At the HSE06 on r2SCAN geometries level, a Zn atom (bonded to 3 O; 3.79 Å from the defect) at interstitial H (charge -1; as H on metal; nearest metals Ga at 1.6 Å, Zn at 1.7 Å, Ga at 3.1 Å, Ga at 3.1 Å and Ga at 3.1 Å) in a-InGaZnO4 (low density, 5.53 g/cc) (remark: such values missed their lab check; a learned potential made the glass; usually not the lowest form at this charge) shows a ⁶⁷Zn C_Q of 50.8 MHz.